Calculated properties

gaseous NiMe2, name: dimethylnickel
functional: PBE0-D3(BJ)//ωB97X-D3(BJ)
remark: a ground state's spin is unsure
electronic energy of the singlet relative to the triplet: 0.14 eV

antipolar orthorhombic HfO2 (space group Pbca) in which yttrium substitutes for 12.5% of the cations and fluorine for 6.25% of the anions, stress-free, one quasi-random Hf28Y4O60F4 cell
functional: HSE06 on r2SCAN+rVV10 geometries
remark: not checked against measurements
highest filled level relative to the polar Pca21 phase's (aligned at the anions): -0.07 eV
lowest empty level relative to the polar Pca21 phase's (aligned at the anions): -0.12 eV

reaction AlH2(Cp)* → AlH(Cp)* + H* on Al-terminated Al3Ti(110)
functional: rev-vdW-DF2
Al-H distance in the transition state (breaking bond): 3.08 Å
magnitude of the transition state's imaginary frequency (rigid slab): 472 cm-1
net Bader charge on the adsorbate in the transition state: -1.45 e
zero-point correction to the forward barrier: -0.08 eV

bare Mo(110), trimethylgallium adsorbed on a full inhibitor layer of butanethiol (bound by BuSH → C4H9S* + ½ H2; 5.9 per nm²), 1.54 nm² cell, gas at 10 Pa
functional: transition-state theory on optB88-vdW//r2SCAN+rVV10
remark: not checked against measurements; with estimated vibrations
log10 of the equilibrium fractional coverage by the intact molecule, ignoring reactions (250 °C): -8.0

methylated amorphous SiO2 (a model of SiOCH), with 2.8 Si-CH3 and 1.4 OH per nm², reaction [C2H2O2]H* + RuO4 → [C2H2O2]ORuO2(OH)* at a full inhibitor layer of acetic acid (bound by AcOH + OH* → C2H3O2* + H2O; 0.7 per nm²), 1.45 nm² cell
functional: ωB97M-V//r2SCAN+rVV10
remark: not checked against measurements; one patch of a glass that a learned potential made; the slab may have a lower form
reaction energy (from the separated reactants to the adsorbed products): -2.10 eV

hydrogen-passivated Si(100)-2×1 surface with a single H on every dimer atom, surface Si atom (bonded to 3 Si, and to Si of the adsorbate; level with the adsorbate-free surface's top heavy atom) beside the adsorbed product of the step Si-H* + SiH2I2 → Si-SiH2I* + HI, coverage 0.85 per nm²
functional: HSE06 ΔSCF on r2SCAN+rVV10 geometries
remark: its lab check passed, but had no case like this; the product may have lower forms
core-level Si 2p3/2 binding energy (from the vacuum level of the adsorbate-free surface, calibrated to one measured line): 104.09 eV
core-level Si 2p3/2 binding-energy shift (relative to the substrate's own line): 0.17 eV

wurtzite Al0.75Sc0.25N co-doped with Be on 4.17% of cation sites and O on 4.17% of anion sites, stress-free, one quasi-random Al34Sc12Be2N46O2 cell, lowest unconstrained path found for polarization reversal in 48 formula units
functional: HSE06 on r2SCAN+rVV10 geometries
remark: not checked against measurements
switching barrier: 63.0 meV per formula unit

Cl at the coincidence-site-lattice interface Ir(111)/bcc Ta(110), one solute atom per 0.77 nm², matched at 6:5 surface cells, rotated by 19.5°, Ta strained by 0.8% and -1.3%
functional: r²SCAN
remark: not checked against measurements; an idealized interface, with no sites tried inside the Ta; the conductor would break within itself first
free-surface segregation energy from a substitutional site in bulk Ir (negative if bound) (solute on the Ta fracture surface): -7.98 eV